DFT results

Q: What does r2SCAN give for SrMoON2 in P1?
A: The switching barrier upper bound is 184 meV/atom, the polar well depth upper bound is 184 meV/atom, the ideal switching field upper bound is 169 MV/cm and the non-polar reference's energy above the crystal is 184 meV/atom.

Task: estimate the r2SCAN result for 4H-aluminum nitride in P63mc.
Answer: switching barrier upper bound 300 meV/atom, polar well depth upper bound 300 meV/atom, ideal switching field upper bound 82.7 MV/cm and non-polar reference's energy above the crystal 300 meV/atom

Task: estimate the r²SCAN+U result for Cr4OF11 in P1.
Answer: switching barrier upper bound 58.2 meV/atom

Task: estimate the r2SCAN result for CaLaGa3S7 in P21.
Answer: switching barrier upper bound 115 meV/atom, polar well depth upper bound 37.4 meV/atom, ideal switching field upper bound 435 MV/cm and non-polar reference's energy above the crystal 37.4 meV/atom